First-principles data

## (10-11)-oriented Mn3Ge surface in P63/mmc, #194, 12.0 Å slab
DFT-PBEsol results
remark: doubtful
electronic density of states near the Fermi level (within about 0.2 eV): 1.010 states/eV per atom
near-E_F spin polarization: 7.72 %
maximum local spin moment: 2.656 μB